{"compound": "substitutional La on the Hf site in the TiN(001)/m-HfO2(010)/TiN(001) metal–insulator–metal stack", "system": "2.8 Å from the electrode's outer plane at interface 1, at a site bonded to 7 O, 9.4×10¹³ per cm²", "method": "DFT-PBEsol", "remark": "one site in one model; not checked against measurements", "energy to form the defect with electrons exchanged at the electrode Fermi level and atoms with dhcp lanthanum and hcp hafnium [eV]": -0.28}